First-principles data

Calculations on orthorhombic Na3AlAs2 [#72] with hybrid DFT (HSE06) yield a calculated lowest direct bandgap of 1.75 eV.
With DFT (r2SCAN), we obtain for monoclinic zirconium selenite [#14] a r2SCAN high-frequency relative permittivity of 3.58.
Calculations on CsCl-type TaMo (210) with DFT (r2SCAN) yield a surface energy γ of 3.2 J m-2.
With r2SCAN+rVV10, we obtain for MgAl8NO13F3 [P-1] a formation energy of -3.0 eV/atom.
With hybrid DFT (HSE06), we obtain for cubic Si3(BO3)4 [#219] a calculated energy band gap of 8.1 eV.
Calculations on NbVO4 [I41md] with r2SCAN+U+rVV10 yield a calculated density of 5.22 g/cm³ and a formation energy with respect to competing phases of -35 meV/atom.
With r2SCAN+rVV10, we obtain for trigonal CoAl2Ta3O6F12 [#147] (without spin polarization) a V/N of 12 Å^3/atom.
Calculations on triclinic In3Ga2Al5Sb8As2 [#1] with DFT (r2SCAN) yield a V/N of 29 Å^3/atom.
With DFT (r2SCAN), we obtain for tetragonal Ac5HgCI [#107] a calculated density of 8.51 g/cm³, a formation energy with respect to competing phases of 163 meV/atom, an E_coh of 3.76 eV/atom and a DOS(EF) of 0.73 per eV per atom.
With Boltzmann equation in PET-MAD, on a structure that the potential relaxed and DFT didn't, we obtain for orthorhombic MgCdS2 [#26] (temperature: 300) a direction-averaged lattice thermal conductivity at 300 K from the phonon BTE with a machine-learning interatomic potential of 7.02 W/(m·K), a MLIP-BTE lattice thermal conductivity κL in the best-conducting direction at 300 K of 9.27 W/(m·K), a MLIP-BTE phonon thermal conductivity at 300 K, minimised over all directions of 3.70 W/(m·K), a κL anisotropy (max/min) at 300 K from the phonon BTE with an ML potential of 2.51, a direction-averaged LTC in the isotopically pure limit at 300 K (MLP-based phonon BTE) of 7.28 W/(m·K) and an average fractional linewidth Γ/ω at T = 300 K from the phonon BTE with an ML potential of 1.01 %.
Calculations on triclinic Cs4Te3Se2S [#1] with r2SCAN+rVV10 yield a calculated density of 4.66 g/cm³ and an E_coh of 2.91 eV/atom.
With hybrid DFT (HSE06), we obtain for monoclinic potassium lutetium double tungstate a calculated lowest direct bandgap of 5.10 eV.
With DFT (r2SCAN), we obtain for trigonal YSc2Al9 [#164] a r2SCAN square-wire resistivity ρ (w = 8 nm, T = 300 K, any SOC correction included) of 22.0 micro-ohm cm, an electron Drude lifetime τD at T = 300 K from r2SCAN, with spin–orbit correction if any of 20.3 fs, a Ziman resistivity ρe-ph at T = 77 K (r²SCAN plus SOC correction, if any) of 0.62 micro-ohm cm, a Drude plasma frequency from r2SCAN, SOC-corrected where applicable of 5.71 eV, a temperature coefficient of the phonon-limited resistivity at 300 K (r2SCAN, with any spin-orbit correction) of 0.402 % per K and a resistivity anisotropy ρ_max/ρ_min (r2SCAN, with any spin-orbit correction) of 1.03.
Calculations on Lu2Ir5InB2 [P4/mbm] with DFT (PBEsol) yield a formation energy of -0.7 eV/atom.
With DFT (r2SCAN), we obtain for triclinic CaMo6S8 [#2] a calculated energy band gap of 0.0 eV. When CaMo6S8 (Chevrel phase, R-3) is measured, the band gap is 0 eV (a metal, no gap).
With DFT (r2SCAN), we obtain for the (100) surface of Hf3Ag [Pm-3m] a surface energy γ of 1.8 J m-2.